Computed values

LaYMgTeSe3 (space group Pnma), Li on Mg's site; the study of a defect (r2SCAN, along one configuration coordinate); full width at half maximum of the defect emission at 300 K 0.39 eV; defect electron-phonon coupling strength (Huang-Rhys S) 23.0
BaSc$_2$Zr$_2$Sb$_2$S (space group I4/mmm); r2SCAN meta-GGA; formation energy -1.2 eV per atom
NbXeF$_7$ (space group P2$_1$/c); r2SCAN+rVV10; ρ$_{calc}$ 3.86 g cm⁻³; energy above the convex hull of competing phases 15 meV atom⁻¹; crystal binding energy relative to isolated atoms 3.90 eV per atom
NdB$_6$ (neodymium hexaboride) (space group Pm-3m), temperature: 1600; PET-OMat corrected by r2SCAN, by classical dynamics; average linear CTE (300–1600 K, MD with a DFT-corrected MLIP) 9.8 ×10⁻⁶ K⁻¹
KXe34F (space group P-6m2), (20-21) surface; r2SCAN+rVV10; surface energy σ 0.1 J/m^2
SrBe$_3$O$_4$ (strontium beryllium oxide) (space group P6$_3$22), (10-11) surface plane; r2SCAN meta-GGA; surface energy σ 1.3 J/m^2
Ga$_2$Si$_3$O$_9$ (space group P-1); HSE06 hybrid DFT; calculated smallest direct gap 5.80 eV
Hg3Ga2S6 (space group P21); r2SCAN meta-GGA; V/N 24 A^3/atom
BaCuN (space group P42/mmc), (112) surface; r2SCAN+rVV10; WF 2.9 eV
Ti$_2$O$_3$F$_2$ (space group Cmmm), (001) surface plane; r2SCAN+U+rVV10; surface energy σ 0.7 J/m^2
SnF2 (space group I4mm); r2SCAN meta-GGA; ρ$_{calc}$ 4.59 g cm⁻³; crystal binding energy relative to isolated atoms 3.97 eV per atom [lab value: SnF2 (C2/c): density 4.85 g/cm³ (293 K), cohesive energy 3.81 eV per atom (heats of formation)]
TaCr2 (space group Fd-3m), (111) surface, no spin; r2SCAN meta-GGA; surface energy σ 3.7 J/m^2
Zn$_2$InAsTe$_2$ (space group Pmn2$_1$); DD-r2SCANH with spin-orbit coupling; difference between the lowest direct and fundamental band gaps (E$_{dir}$ − E$_g$) in DD-r2SCANH 0.00 eV
rock salt lithium bromide; r2SCAN+rVV10; formation energy -1.7 eV per atom [lab value: formation enthalpy -350.9 kJ/mol (298 K)]
B2 RuGa (space group Pm-3m); r2SCAN meta-GGA; average surface energy of the equilibrium crystal shape 1.93 J/m^2; equilibrium morphology flatness 1; elongation of the crystal's equilibrium form 1; Wulff shape sphericity Ψ 0.93; formation energy E$_f$ of 5 nm NPs -0.115 eV per atom
TlInSb$_2$ (thallium indium antimonide) (space group I-42d); r2SCAN+rVV10; V/N 36 A^3/atom
SrLa$_2$W$_2$ReN$_9$ (space group P3c1), neutral N vacancy defect, N-rich; r2SCAN meta-GGA; E$_f$ 0.6 eV
CaBiO2Cl (space group P21/m), (20-1) surface; r2SCAN+rVV10; surface energy σ 0.5 J/m^2
Ni$_7$Pd intermetallic (space group Fm-3m); r2SCAN meta-GGA; G 94 GPa; elastic modulus 243 GPa
CsGeSe2 (space group C2/m); r2SCAN+rVV10, without spin-orbit coupling, over all directions; electron effective mass 0.72 m_0
ordered Hf$_{0.25}$Ti$_{0.75}$C (space group R-3m); r2SCAN meta-GGA; formation energy -1.0 eV per atom
ZnZr$_6$N$_3$ (zinc zirconium nitride) (space group P2$_1$/m); r2SCAN meta-GGA; formation energy -1.2 eV per atom
Lu$_2$Te$_3$ (lutetium(III) telluride) (space group R-3m); HSE06 hybrid DFT; calculated E$_g$ 1.7 eV
Na2Ba4O5 (space group P-1); r2SCAN+rVV10; K$_0$ 67 GPa